{"compound": "isolated Cu adatom on Cu(100) with 0.25 ML I", "method": "PBEsol", "remark": "not checked against measurements; the added element's arrangement is assumed", "lowest hopping diffusion barrier [eV]": 0.500}